Simulation summary

Crystal, Space group, Case, Functional, Remark, Electron affinity χ [eV], observed
Si₂Ge₄As₃P₃, -, 2D form, PBE, doubtful, 3.91, -
SnSSe, "Imma, orthorhombic", "(110) facet, 5.3 Å film", r²SCAN, -, 4.67, -
ordered AlP₀.₅As₀.₅, "R3m, rhombohedral", "(112̄0) facet, 11.9 Å film", PBE, -, 4.36, -
Ga3As2P, I-4m2, "(100) surface, 10.0 Å film", PBE0@PBE, -, 3.61, -
BiSbTe₃, -, "neutral tellurium vacancy (next to 1 Bi and 2 Sb) in a sheet, 20-atom cell", HSE06, doubtful, 4.43, -
Al2CS, R3m, "(11-20) surface, 8.6 Å film", PBE0@PBE, -, 3.43, -
ordered Ga₀.₅Al₀.₅Te, -, "neutral aluminum on the gallium site in a sheet, under -0.8% of biaxial strain in its plane, 36-atom cell", optB88-vdW, doubtful, 3.53, -
CaPbTe2, R-3m, "(11-20) surface, 4.5 Å film", RPBE, -, 2.78, -
HfSnS2Se2, Pm, "sheet, 1 layer", HSE06, doubtful, 6.12, -
ordered W₀.₂₅Mo₀.₇₅O₃, "Amm2, orthorhombic", "2D form, 2 layers", PBE, doubtful, 8.04, -
wurtzite aluminum phosphide, "P6₃mc, hexagonal", "(101̄0) facet, 16.8 Å film", HSE06, -, 3.59, -
InGaAlSb₃, "P3m1, trigonal", "(112̄0) facet, 4.5 Å film", PBE, -, 3.78, -
ordered Mg₀.₂Hg₀.₈S, "I4̄m2, tetragonal", "(100) facet, 4.1 Å film", PBE+D3, -, 3.66, -
orthorhombic magnesium silicon nitride, -, "(010) facet, 16.2 Å film", LDA, -, 2.80, -
Pb₃S₂Se, "I4/mmm, tetragonal", "(110) facet, 12.2 Å film", PBE, -, 3.34, -
lead fluoride (PbF₂), "P2₁2₁2₁, orthorhombic", "(001) facet, 4.0 Å film", HSEsol, -, 1.32, -
In3NAsSb, P3m1, "(11-20) surface, 8.3 Å film", PBEsol, -, 4.46, -
Bi4AsTe4Cl, C2/m, "sheet, 1 layer", PBE+D3(BJ), -, 4.61, -
Sc2InAlN4, C2/m, "(010) surface, 4.8 Å film", PBE, -, 3.53, -
zinc-blende aluminum arsenide, -, "(110) facet, 10.1 Å film", PBEsol, -, 4.66, "AlAs (zincblende, F-43m): electron affinity = 3.5 eV (298 K)"
Cd₃Zn₂Se₄Te, "Cm, monoclinic", "(010) facet, 8.6 Å film", SCAN, -, 4.11, -
chromium(II) bromide (CrBr₂), "C2/m, monoclinic", "2D form, 2 layers", LDA, not the ground state, 4.86, -
SnHfS3, Pnma, "(010) surface, 7.4 Å film", PBEsol, -, 4.44, -
ordered In₀.₅Ga₀.₅Te, "R3̄m, rhombohedral", "(112̄0) facet, 4.2 Å film", MS2, -, 4.78, -